{"compound": "amorphous multicomponent oxide with In, Ga and Zn cations in a mole ratio of 1:3:2", "system": "Ga atom (bonded to 4 O; 3.64 Å from the defect) at interstitial H (charge +1; as a hydroxyl; nearest metals Ga at 2.3 Å, Zn at 2.7 Å, In at 2.7 Å, Ga at 2.9 Å and In at 2.9 Å)", "method": "LAK on r²SCAN geometries", "remark": "such values missed their lab check; a learned potential made the glass", "NQCC C_Q for Ga-71 [MHz]": -13.5}
{"compound": "amorphous multicomponent oxide with In, Ga and Zn cations in a mole ratio of 2:3:1", "system": "Ga atom (bonded to 5 O at 1.90 to 1.97 Å), defect-free, melt-quenched sample 1", "method": "LAK on r²SCAN geometries", "remark": "such values missed their lab check; a learned potential made the glass", "NQCC C_Q for Ga-71 [MHz]": -13.8}
{"compound": "amorphous multicomponent oxide with In, Ga and Zn cations in a mole ratio of 2:1:1", "system": "Ga atom (bonded to 4 O; 3.07 Å from the defect) at interstitial H (charge -1; as a hydroxyl; nearest metals Ga at 2.5 Å, Ga at 2.6 Å, In at 2.8 Å, Ga at 3.1 Å and Ga at 3.1 Å)", "method": "r²SCAN", "remark": "such values missed their lab check; a learned potential made the glass; it may ionize in a larger cell; metals trap two of the electrons, and in HSE06 such forms are almost never as stable as charge +1; includes a lasting rearrangement of the glass", "NQCC C_Q for Ga-71 [MHz]": 6.5, "electric field gradient asymmetry parameter": 0.12}
{"compound": "amorphous multicomponent oxide with In, Ga and Zn cations in a mole ratio of 3:1:2", "system": "Ga atom (bonded to 6 O at 1.97 to 2.04 Å), defect-free, melt-quenched sample 3", "method": "LAK on r²SCAN geometries", "remark": "such values missed their lab check; a learned potential made the glass", "NQCC C_Q for Ga-71 [MHz]": -6.6}
{"compound": "amorphous multicomponent oxide with In, Ga and Zn cations in a mole ratio of 3:2:1", "system": "Ga atom (neighbours O at 1.86, 1.89, 1.91 and 2.04 Å; H at 1.81 Å; nearest metal In at 3.04 Å; 1.81 Å from the defect) at interstitial H (charge -1; as H on metal; nearest metals Ga at 1.8 Å, In at 2.0 Å, Zn at 2.4 Å, In at 2.5 Å and Ga at 2.8 Å)", "method": "LAK on r²SCAN geometries", "remark": "such values missed their lab check; a learned potential made the glass; usually not the lowest form at this charge; includes a lasting rearrangement of the glass", "NQCC C_Q for Ga-71 [MHz]": 18.3, "electric field gradient asymmetry parameter": 0.34}
{"compound": "amorphous Ga2O3", "system": "Ga atom (bonded to 5 O; 2.68 Å from the defect) at an O vacancy holding two H (charge 0; as two H on metals; the missing O was bonded to 3 Ga; nearest metals Ga at 1.6 Å, Ga at 1.8 Å, Ga at 2.7 Å, Ga at 2.8 Å and Ga at 3.4 Å)", "method": "LAK on r²SCAN geometries", "remark": "such values missed their lab check; a learned potential made the glass", "NQCC C_Q for Ga-71 [MHz]": 44.6}
{"compound": "amorphous InGaZnO4", "system": "Ga atom (bonded to 5 O; 3.83 Å from the defect) at an O vacancy (charge +2; the missing O was bonded to 1 Ga and 2 Zn; nearest metals Zn at 2.6 Å, Zn at 2.8 Å, Zn at 2.9 Å, Ga at 2.9 Å and Ga at 3.5 Å)", "method": "r²SCAN", "remark": "such values missed their lab check; a learned potential made the glass", "NQCC C_Q for Ga-71 [MHz]": 19.2, "electric field gradient asymmetry parameter": 0.64}
{"compound": "amorphous multicomponent oxide with In, Ga and Zn cations in a mole ratio of 1:4:1", "system": "Ga atom (bonded to 4 O; 2.60 Å from the defect) at interstitial H (charge +1; as a hydroxyl; nearest metals Ga at 2.4 Å, Ga at 2.5 Å, Ga at 2.6 Å, Ga at 2.6 Å and In at 2.7 Å)", "method": "HSE06 on r²SCAN geometries", "remark": "such values missed their lab check; a learned potential made the glass", "NQCC C_Q for Ga-71 [MHz]": 19.9}
{"compound": "amorphous multicomponent oxide with In, Ga and Zn cations in a mole ratio of 2:2:1", "system": "Ga atom (bonded to 4 O; 3.60 Å from the defect) at interstitial H (charge -1; as H on metal; nearest metals Ga at 1.6 Å, In at 1.9 Å, Ga at 2.7 Å, Zn at 3.1 Å and Ga at 3.2 Å)", "method": "HSE06 on r²SCAN geometries", "remark": "such values missed their lab check; a learned potential made the glass; usually not the lowest form at this charge", "NQCC C_Q for Ga-71 [MHz]": 14.7}
{"compound": "amorphous multicomponent oxide with In, Ga and Zn cations in a mole ratio of 2:1:3", "system": "Ga atom (bonded to 4 O; 3.77 Å from the defect) at interstitial H (charge -1; as H on metal; nearest metals Zn at 1.7 Å, In at 2.0 Å, Zn at 3.0 Å, In at 3.0 Å and Zn at 3.5 Å)", "method": "r²SCAN", "remark": "such values missed their lab check; a learned potential made the glass; usually not the lowest form at this charge", "NQCC C_Q for Ga-71 [MHz]": -9.4, "electric field gradient asymmetry parameter": 0.68}
{"compound": "amorphous gallium zinc oxide with an atomic Ga:Zn ratio of 1:1", "system": "Ga atom (bonded to 4 O at 1.80 to 1.93 Å), defect-free, melt-quenched sample 2", "method": "HSE06 on r²SCAN geometries", "remark": "such values missed their lab check; a learned potential made the glass", "NQCC C_Q for Ga-71 [MHz]": 19.8}
{"compound": "amorphous multicomponent oxide with In, Ga and Zn cations in a mole ratio of 1:3:6", "system": "Ga atom (bonded to 5 O; 2.33 Å from the defect) at interstitial H (charge +1; as a hydroxyl; nearest metals Ga at 2.3 Å, Zn at 2.5 Å, In at 2.6 Å, In at 2.9 Å and Ga at 2.9 Å)", "method": "LAK on r²SCAN geometries", "remark": "such values missed their lab check; a learned potential made the glass", "NQCC C_Q for Ga-71 [MHz]": 14.7}